Calculated properties

Crystal; Case; Functional; Remark; Shortest distance from the molecule's In to the surface's O [Å]; Height of the precursor's In above the undisturbed layer's top heavy atom [Å]; Net Bader charge of the adsorbed molecule [e]
amorphous HfO2 with 6.7 OH/nm²; "trimethylindium adsorbed on a full inhibitor layer of (dimethylamino)trimethylsilane (bound by SiMe3(NMe2) + H* → SiC3H9* + C2H7N; 2.5 per nm²), supercell area of 1.19 nm²"; r²SCAN+rVV10; one patch of a glass that a learned potential made; 2.32; -3.1; -0.03